Calculated properties

PBEsol predicts that Au$_{3}$O in #162 has a density of states N(E) averaged over approximately E$_{F}$ ± 0.2 eV of 0.266 states/eV per atom.
LDA predicts that Rh$_{5}$Ti in #65 (at 15 GPa) has a density of states N(E) averaged over approximately E$_{F}$ ± 0.2 eV of 0.971 states/eV per atom.
PBEsol predicts that LaGe5 in Immm has a density of states N(E) averaged over approximately E$_{F}$ ± 0.2 eV of 0.432 states/eV per atom.
PBEsol gives HfCa$_{2}$Se$_{4}$ in #139 a density of states N(E) averaged over approximately E$_{F}$ ± 0.2 eV of 0.089 states/eV per atom.
optPBE-vdW predicts that Au$_{2}$LaSi$_{2}$ in #139 has a density of states N(E) averaged over approximately E$_{F}$ ± 0.2 eV of 0.300 states/eV per atom.
SG4 predicts that BaSrZn2Si2 in P-3m1 has a density of states N(E) averaged over approximately E$_{F}$ ± 0.2 eV of 0.285 states/eV per atom.
HSE06 predicts that AlZrHf$_{2}$C$_{4}$ in #47 has a density of states N(E) averaged over approximately E$_{F}$ ± 0.2 eV of 0.318 states/eV per atom.
optPBE-vdW predicts that MgMo$_{4}$GeC$_{2}$ in #187 has a density of states N(E) averaged over approximately E$_{F}$ ± 0.2 eV of 0.531 states/eV per atom.
optB86b-vdW gives Au$_{3}$Hf$_{2}$Mg in #123 a density of states N(E) averaged over approximately E$_{F}$ ± 0.2 eV of 0.768 states/eV per atom.
PBEsol predicts that AlAu$_{2}$Hf in #194 has a density of states N(E) averaged over approximately E$_{F}$ ± 0.2 eV of 0.436 states/eV per atom, a VRH shear modulus G of 56.48 GPa, a Hill-averaged Young's modulus of 151.4 GPa, a C$_{11}$ of 229.2 GPa, a C$_{12}$ of 132.5 GPa and a C$_{13}$ of 111.1 GPa.
r2SCAN+rVV10 predicts that SnHfS$_{4}$ in #65 has a density of states N(E) averaged over approximately E$_{F}$ ± 0.2 eV of 0.042 states/eV per atom.
PBEsol gives AlFeRh$_{2}$ in #123 a density of states N(E) averaged over approximately E$_{F}$ ± 0.2 eV of 0.718 states/eV per atom, a Fermi velocity averaged over the Fermi surface of 2.496 10⁵ m/s, an electron spin polarization in an energy window around E$_{F}$ of -73.27 %, a VRH shear modulus G of 98.17 GPa, a Hill-averaged Young's modulus of 256.0 GPa and a C$_{11}$ of 361.7 GPa.